Calculated properties

pyrite-type tin dioxide; DFT-r2SCAN; total magnetic moment per atom: 0.00 μB per atom
copper indium diselenide (P2/m); r²SCAN+rVV10; weighted surface energy of the Wulff shape: 0.32 J/m^2; percentage area of the main crystallographic form in the equilibrium habit: 43 %; flatness of the equilibrium crystal shape: 1.12; elongation of the crystal's equilibrium form: 2.26; ECS sphericity: 0.79; formation energy of a 5-nanometer particle: -0.409 eV per atom
Cs₂K₂Mg₃F₁₀ (I4/mmm); DFT-HSE06; theoretical Eg^dir: 8.83 eV
BaCuGa (Pnma), (210) surface; DFT-r2SCAN; surface formation energy: 0.61 J/m^2
Co₂Ni₃Be₄Si₂(1 0 1) slab (Immm); DFT-r2SCAN; surface formation energy: 2.30 J/m^2
dicalcium germanide (P6̄2m); DFT-r2SCAN; K0: 40 GPa
Ba4SnAs4 (P42/nmc), (110) surface; the study of adsorption in HSE06+D4 (starting from r²SCAN+rVV10's structures); O adsorption energy (HSE06+D4): 0.16 eV; S adsorption energy (HSE06+D4): -1.11 eV; difference in adsorption energies ΔE_ads(O) − ΔE_ads(S) from D4-corrected HSE06: 1.27 eV
RuAu₂Al₂ (I4/mmm); DFT-r2SCAN; volume: 15.0 Å3/atom
Cu₂NiSi(0 1 0) slab (P2₁/m), nonmagnetic calculation; DFT-r2SCAN; work function Φ: 4.98 eV
LaZr2N3 (P63/mmc); DFT-r2SCAN; volume: 13.7 Å3/atom
Ti₄Ge₇MoF₃₂ (P1); r²SCAN+U+rVV10; K0: 21 GPa
LiTlBaMgMoO₄(PO₄)₂ (P3̄); r²SCAN+rVV10; volume: 12.7 Å3/atom
ScZrNiSi4Te2 (Cmmm); DFT-r2SCAN; volume: 19.2 Å3/atom
SrMn2O8 (Fddd); r²SCAN+U; rigidity modulus: 15 GPa; Young's modulus: 41 GPa
Bi₆Sc₅IrTe₆O₃₆ (P321); DFT-HSE06; theoretical energy band gap: 2.83 eV
AgRe₂N₄ (I4̄2m); DFT-r2SCAN; enthalpy of formation: 0.32 eV per atom
MgPt₄Ga (I4/mmm); DFT-r2SCAN; enthalpy of formation: -0.63 eV per atom
InGa₂Te₃ (C2/m), cadmium atom occupying an indium lattice site (Cd_In); the study of a defect (r²SCAN+rVV10, along one configuration coordinate); RT width of the acceptor PL band: 0.22 eV; Huang-Rhys factor of the defect: 7.5
Hf₂ZrSi₂ (P4/mbm); DFT-r2SCAN; mean E_vac for a set of vacancies: 2.91 eV
SrCa₃Ni₁₃ (R3m); DFT-r2SCAN; mass density: 6.16 g/cm³; formation energy with respect to competing phases: 70 meV atom⁻¹; E_coh per atom: 4.05 eV per atom; density of states at the Fermi level: 0.74 per eV per atom
ZnBeTe₂(0 1 0) slab (Pna2₁); DFT-r2SCAN; ionization energy: 5.45 eV
Cs₂CuAlCl₂F₄ (P2₁/m); DFT-HSE06; theoretical energy band gap: 4.88 eV
YAgScGaO5 (P31m), (10-10) surface; DFT-r2SCAN; surface formation energy: 1.11 J/m^2
LuHfCuAl3 (R3m); DFT-r2SCAN; total magnetic moment per atom: 0.12 μB per atom
Pb₂Hf₄N₃ (P3̄m1); DFT-r2SCAN; volume: 17.0 Å3/atom
silicon pyrophosphate (P6₃/m), nonmagnetic calculation; DFT-r2SCAN; theoretical Eg^dir: 6.99 eV
mercury(II) molybdate (C2/c); r²SCAN+D4; rigidity modulus: 35 GPa; Young's modulus: 92 GPa
Fe₃Ni (P4/nmm); DFT-r2SCAN; volume: 11.5 Å3/atom
Cu₃Ga₇Al₄(NH₃)₄Se₁₈ (C2); rev-vdW-DF2; isolated-layer ionization energy IE (work function if metallic): 2.23 eV; vacuum level difference across the freestanding monolayer: 0.00 eV; theoretical band gap increase from bulk to freestanding monolayer: -0.13 eV; net magnetic moment per unit area of a freestanding monolayer: 0 μB per nm²; energy per unit area required to peel a layer from the bulk: 24.8 meV/Å²
Be₂Al₃PN₆ (P31m); DFT-r2SCAN; rigidity modulus: 137 GPa; Young's modulus: 337 GPa
Sc₈Hf₂N₉ (P1̄); DFT-r2SCAN; enthalpy of formation: -2.07 eV per atom
AgCu₁₁Cd₆Ge₅PoTe₂₄ (P1); HSEsol; total magnetic moment per atom: 0.00 μB per atom